First-principles data

## wurtzite GaN (P63mc), As on N's site next to Mn on Ga's site, charge +2, spin 1, about C3v symmetry, nucleus: Ga with 3 N at 1.92 Å and 1 As at 2.32 Å, 3.8 Å from the atom with the most spin, mean of 3 alike
HSE06 results
remark: the isotropic part lacks core polarization
⁶⁹Ga A-tensor eigenvalue of least magnitude: 10.4 MHz
⁶⁹Ga principal hyperfine coupling constant (second largest in magnitude): 10.8 MHz
largest-magnitude principal value of the ⁶⁹Ga hyperfine tensor: 12.5 MHz